Simulation summary

PBEsol predicts that Ga₄PAsBiSb in Cm (2 + 2 superlattice) (remark: doubtful: the k-mesh, or the interpolation on it, may be too coarse) has an average DOS within approximately ±0.4 eV of the Fermi level of 0.087 states/eV per atom.
r2SCAN predicts that ordered In₀.₅Ga₀.₅Sb₀.₇₅P₀.₂₅ in Cmm2 (1 + 1 superlattice) has a mean Ga–neighbor distance (4 nearest neighbors) of 2.614 angstrom.